formula, space group, system, functional, work function Φ [eV]
(219) Zr₅Zn₄ surface, I4/mmm, -, DFT-r2SCAN, 3.82
(111) WMo₂Tc₃Al surface, P4/nmm, -, DFT-r2SCAN, 4.50
(001) Zr₃CuO surface, Cmcm, -, DFT-r2SCAN, 3.05
(112) ScGa₂ surface, Cmcm, -, r2SCAN+rVV10, 3.76
(110) antifluorite Be₂Si surface, -, -, DFT-r2SCAN, 4.49
(031) LaPtGe₂ surface, Immm, -, DFT-r2SCAN, 3.33
(100) zircon-type TbCrO₄ surface, -, -, r2SCAN+rVV10, 5.04
(0001) RePt₂ surface, P-3m1, -, DFT (LDA), 5.40
(0001) Sr₂Ir₃Sb surface, R-3m, -, DFT-r2SCAN, 2.16
(041) WTe₅ surface, Cmcm, -, r2SCAN+rVV10, 4.39
ZrNb6, R-3, (4-3-11) surface, DFT-r2SCAN, 3.84
(111) LiInPb₂ surface, P4/mmm, -, DFT-r2SCAN, 3.86